{"compound": "Zr3CN2", "space_group": "Immm", "system": "(010) surface, 4.6 Å film", "method": "PBEsol", "density of states within about 0.2 eV of the Fermi energy [states/eV per atom]": 0.452}
{"compound": "Pt2GeSi", "space_group": "Pmn21", "system": "(100) surface, 5.4 Å film", "method": "PBEsol", "vacuum work function [eV]": 4.8}
{"compound": "In4Se3S", "space_group": "Cm", "method": "PBE+D3", "theoretical band gap [eV]": 0.4}
{"compound": "PbGaY", "space_group": "P-62m", "method": "SevenNet-0 (machine-learned potential)", "lowest q = 0 optical phonon frequency ν_opt (minus sign if imaginary) [cm^-1]": 33.15}
{"compound": "MoTaC2", "space_group": "P-6m2", "system": "(11-20) surface, 5.9 Å film", "method": "LDA", "vacuum work function [eV]": 4.4}
{"compound": "VTi3O8", "space_group": "Cm", "method": "SevenNet-0 (machine-learned potential)", "bulk modulus B0 [GPa]": 165}
{"compound": "Cs4Au7Sn2", "space_group": "R-3m", "system": "Ag substituting for Au (6-fold site), 1 in 14", "method": "PET-OMat-S (machine-learned potential)", "substitution energy [eV]": 0.4}
{"compound": "RhTaTe2S2", "system": "two-dimensional crystal", "method": "r2SCAN+rVV10", "remark": "doubtful: it includes the strain energy of another functional's geometry", "mixing enthalpy ΔH_mix with respect to TaRhTe4 and TaRhS4 in the same 2D structure [meV/atom]": -43.88}